HSE06//r²SCAN+rVV10 gives the reaction HBr(g) → HBr(surface, split or whole) on HBr-adsorbed bixbyite Y2O3(111) (1.5 HBr/nm², initially bare) (1.94 nm² cell) (remark: not checked against measurements) a mean ΔE_rxn from zero up to this coverage of -3.22 eV and a coverage-averaged reaction energy, 0.5 nm⁻² → this coverage of -3.15 eV.
DD-r²SCAN + one-dimensional multiphonon theory with HSE06 coupling gives Mg_Ti in anatase (titanium dioxide) (net spin 1 μB at charge +1 and 0 μB at charge 0) (remark: the same atoms are lower as another defect; other routes probably dominate; such values missed their lab check badly, and real capture can be far faster) an electron capture cross-section σn at 300 K via direct multiphonon emission, defect charge q = +1 before capture of 2e-22 cm².
optB86b-vdW on r²SCAN geometries gives Be on Ni's site in NiAl (Pm-3m) (rich limits set by the pure elements or spontaneous vacancies, ignoring other compounds) (remark: not checked against measurements) a Be impurity formation energy in the Ni-rich limit, referenced to bulk Be of 1.40 eV and a Be impurity formation energy in the Al-rich limit, referenced to bulk Be of 0.34 eV.
HSE06 at r²SCAN's lattice predicts that Na on In's site in bixbyite In2O3 (Ia-3) (charge 0, C2 symmetry) has an interatomic distance d_Na–O from the defect Na, averaged over 6 adjacent O atoms of 2.261 Å and a d(O–O) at the defect of 1.472 Å.
r²SCAN+rVV10 predicts that one Cs atom on free-standing monolayer 1H-MoS2 with a 21.8° tilt boundary of pentagons and heptagons, with S-S bonds (where it lands) (remark: the spin state depends on the k-mesh) has a local magnetic moment on the Cs atom from Hirshfeld partitioning of 0.00 μ_B and a net magnetic moment (spin) of 3 μ_B.
HSE06 on r²SCAN+rVV10 geometries gives monoclinic (P21/c) HfO2 with Ti on 6.25% of the cation sites (clamped to the polar phase's (111) plane at -2% biaxial strain, in its own lowest orientation, one quasi-random Hf30Ti2O64 cell) (remark: not checked against measurements; the monoclinic phase is strongly distorted) a HOMO energy relative to the polar Pca2_1 film, anion-aligned of -0.13 eV and a CBM relative to the polar Pca21 film's CBM, anion-aligned of 0.10 eV.
r2SCAN predicts that (001) cleavage of platinum silicide (Pnma) (MnP-type structure, axes b < a < c, cut between atomic planes 0.98 Å apart, with Si outermost on both sides) (remark: in r2SCAN the structure is unstable, or nearly so, even before it's strained) has an unrelaxed separation energy at an opening displacement of 0.15 Å of 0.128 J m-2, an unrelaxed separation energy at an opening displacement of 0.3 Å of 0.429 J m-2, an unrelaxed separation energy at an opening displacement of 0.45 Å of 0.807 J m-2, an unrelaxed separation energy at an opening displacement of 0.52 Å of 0.992 J m-2, an unrelaxed separation energy at an opening displacement of 0.6 Å of 1.203 J m-2 and an unrelaxed separation energy at an opening displacement of 0.8 Å of 1.703 J m-2.
r²SCAN+rVV10//rev-vdW-DF2 gives the reaction SiH3N(CH3)2* → SiH2N(CH3)2* + H* on Si-terminated C54-TiSi2(111) precovered with 1.7 C6H6 per nm² (1.82 nm² cell) (remark: the same calculation in rev-vdW-DF2 missed its lab check on clean surfaces' barriers; the clean surface's cell may differ in width) a transition-state destabilisation relative to the clean surface, both energies referenced to the gas (positive = less stable) of 0.12 eV.
DD-PBE0 on HSE06 geometries predicts that Ni_La in A-lanthanum oxide (charge -1, spin 1, about C3v symmetry) has a total net spin on lanthanum atoms of 0.01 electrons, a total net spin on nickel atoms of 1.77 electrons and a total net spin on oxygen atoms of 0.22 electrons.
harmonic transition-state theory on optB88-vdW//rev-vdW-DF2 predicts that the reaction Ru(EtCp)(dmpd)* → Ru(CH3C(CH)CHC(CH2)CH3)(EtCp)* + H* on Ru(10-15) precovered with 5.9 O per nm² (1.69 nm² cell, dmpd: 2,4-dimethylpentadienyl) (remark: the same calculation in rev-vdW-DF2 missed its lab check on clean surfaces' barriers; the layer rearranges into a higher form than its reference, and a lower one may exist; the search may have missed a lower arrangement of the layer; may be too fast, as any rise to the separated fragments isn't counted) has a log₁₀ of the forward rate constant kf (s⁻¹) at 200 °C of 8.3, a log₁₀ of the forward rate constant kf (s⁻¹) at 300 °C of 9.2, a log₁₀ of the forward rate constant kf (s⁻¹) at 400 °C of 9.8 and a base-10 logarithm of the reaction probability per incident gas molecule at 300 °C, if not blocked by the layer of 0.0.
HSE06 predicts that a nearest-neighbor Au_Si–Ga_Si pair in silicon (net spin 2 μB at charge 0 and 1 μB at charge -1) (remark: the spin is unsure; such values missed their lab check) has a reorganisation energy λ for q = 0, starting at the q = -1 equilibrium geometry of 0.15 eV, a Huang-Rhys parameter for charge state 0, from the relaxed geometry of charge state -1 of 9.9, a 1D effective phonon energy ħΩ, charge 0, 0/-1 CCD of 15 meV, a reorganisation energy λ for q = -1, starting at the q = 0 equilibrium geometry of 0.14 eV, a Huang-Rhys parameter for charge state -1, from the relaxed geometry of charge state 0 of 9.9 and a 1D effective phonon energy ħΩ, charge -1, 0/-1 CCD of 15 meV.
r²SCAN+rVV10 on rescaled rev-vdW-DF2 geometries gives Sb in place of one Si atom 2.1 Å below the Sc-terminated ScSi(010) surface (axes c < a < b) (remark: the same calculation in rev-vdW-DF2 missed its lab check on pure metals) an E_form(Sb_Si) with respect to SbH3(g) − 3/2 H2(g) and solid Si of -0.70 eV.
r²SCAN with a full core hole gives an O atom (neighbours Ga at 1.81 Å (which has 4 O), Ga at 1.91 Å (3 O), Zn at 1.94 Å (4 O); 3.16 Å from the defect) at an O vacancy (charge 0; the missing O was bonded to 3 Ga; nearest metals Ga at 1.6 Å, Ga at 1.6 Å, Ga at 2.9 Å, Zn at 3.7 Å and Ga at 3.7 Å) in amorphous gallium-zinc oxide (5:1 Ga:Zn) (1 eV broadening, energy scale calibrated to ZnO's measured peak) (remark: such values missed their lab check; a learned potential made the glass) an O K-edge onset energy (σ = 0.25 Mb) of 532.29 eV, an O K-edge absorption centroid position in the 528–548 eV window of 538.78 eV, a X-ray absorption peak energy Ep (O K edge, 1st of 3 peaks) of 534.5 eV, an energy of the 2nd of 3 maxima in the oxygen K-edge X-ray absorption spectrum of 538.5 eV and an O K-edge absorption peak energy (3rd of 3 peaks) of 544.3 eV.
HSE06-D3(BJ)//r²SCAN+rVV10 gives the reaction W(CO)6 → W(CO)5* + CO (neutral ligand's displacement) on hydroxylated α-Al2O3 substrate, (0001) face, bridging OH site density 15.3 nm⁻² (1.37 nm² cell) (remark: not checked against measurements) an adsorption energy prior to reaction, negative for binding of -0.57 eV, an overall reaction energy, from separated reactants to separated products of 0.40 eV, a reaction energy from separated reactants to separated products, best site found of 0.16 eV, a reaction energy excluding product desorption (separated reactants to adsorbed products) of 0.17 eV and an energy required to desorb the gaseous product of 0.23 eV.
r²SCAN ΔSCF on r²SCAN+rVV10 geometries gives a surface Pt atom (bonded to 9 Pt, and to O of the adsorbate; level with the adsorbate-free surface's top heavy atom) beside intact adsorbed EtOH on bare Pt(111) (coverage 0.94 per nm²) a Pt 4f7/2 BE (vs. EF, one-point calibration to experiment) of 70.95 eV, a Pt 4f7/2 binding energy shift relative to the substrate peak of -0.11 eV, an initial-state component of the Pt 4f7/2 binding energy shift with respect to the substrate line of -0.07 eV and a final-state contribution to the Pt 4f7/2 core-level shift relative to the substrate peak of -0.04 eV.
HSE06 gives an interfacial N dangling bond backed by three Ga, with F added, in SiO2 on the polar faces of Al0.25Ga0.75N (1.1 Å into the Al0.25Ga0.75N from interface 2, the N face, (000-1), of Al0.25Ga0.75N against SiO2) (remark: one site in one model; the passivant doesn't stay bonded at the defect; the defect moves or rebonds away from this site; this method missed its lab check) a 14N isotropic hyperfine interaction at the main spin-bearing atom, charge state -1 of 39.6 MHz.
r²SCAN ΔSCF on HSE06 geometries gives an O atom (bonded to 2 Si at 1.64 Å with an angle of 145°; 5.0 Å from the defect's centre; 0.7 Å into the Si from the interface) at P on Si's site with added H (charge 0; 3.2 Å into the Si from the interface) in a stack of SiO2 on (001) silicon (remark: atoms' shifts narrowly missed their lab check; one small model of the interface; includes this model's interface dipole) an O 1s core-level shift with respect to the mean binding energy in the interior of a-SiO2 without the defect of -1.31 eV.
r2SCAN gives the N_Al-derived rearranged defect in Al3Ir (P6_3/mmc) (begun on the 4f Al site) (remark: the lattice has imaginary phonons in one or more functionals; a host atom left its site as it relaxed; may depend on the cell's size) a relaxation volume V_rel calculated with a supercell of 192 lattice sites of 6.2 Å3, a minimum interatomic distance between the defect atom and Al of 1.87 Å, a displacement of the N defect atom from its original site of 2.13 Å and a Bader charge of the N defect atom of -2.65 e.
HSE06 predicts that a nearest-neighbor Be_Ga–Ge_Ga pair in beta-gallium oxide (charge +1, spin 1/2, on the Ga site with 4 O at a mean 1.84 Å and the Ga site with 4 O at a mean 1.84 Å, about C1 symmetry, nucleus: Ga with 6 O at 1.94 to 2.09 Å, 4.17 Å from the atom with the most spin) has a ⁶⁹Ga quadrupole coupling constant of 9.44 MHz, a quadrupole asymmetry parameter of 0.62 and a spin density integrated over the atom's Voronoi cell of 0.000 electrons.
r²SCAN-D4/SMD//B3LYP-D4 gives the aqueous cleavage of the Si-O bond of Si(OH)2F-OSiH3 (a cluster model of SiO2) by H3PO4 (3 further explicit waters, etchant at 1 mol/L, associative path) (remark: this method missed its lab check) a free energy ΔG of the reaction intermediate referenced to infinitely separated reactants (adduct, 25 °C) of 19.0 kJ/mol.
rev-vdW-DF2 gives the H/Mo(100) adlayer (10.1 H atoms/nm²) (remark: this method missed its lab check on pure metals) a mean adsorption energy of H per atom, gas-phase ½ H2 reference, negative if exothermic of -0.62 eV.
r2SCAN gives a Zn atom (bonded to 5 O at 2.01 to 2.39 Å) in amorphous indium-zinc oxide (2:1 In:Zn) (defect-free, quenched sample 4) (remark: such values missed their lab check; a learned potential made the glass) a ⁶⁷Zn C_Q of -10.3 MHz and a η (EFG) of 0.88.
binary-encounter-Bethe (BEB) theory on G0W0 levels//ωB97X-D3(BJ) gives gaseous Co(EtCp)(OH) (name: (ethylcyclopentadienyl)(hydroxo)cobalt) (remark: not checked against measurements) a σ_ion (total, electron impact, 70 eV) of 22.4 Å², a σ_ion (total, electron impact, 100 eV) of 22.4 Å², a σ_ion (total, electron impact, 200 eV) of 18.7 Å², a σ_ion (total, electron impact, 500 eV) of 11.5 Å² and a σ_ion (total, electron impact, 1000 eV) of 7.12 Å².
r²SCAN+rVV10 gives a C atom (in CH3; bonded to 3 H, and to 3 Cu of the surface; one of 2 alike) of the adsorbed product of the step AlMe2* → AlMe* + Me* (earlier: AlMe3 monomer dissociates at its bond to Me) on bare Cu(111) (coverage 1.14 per nm²) (remark: the product may have lower forms) a d(C–H) of 1.10 Å, a shortest C–Cu_surf bond distance of 2.17 Å, a longest adsorbate–surface C–Cu bond of 2.25 Å and a height above the topmost non-hydrogen atom of the adsorbate-free surface of 1.7 Å.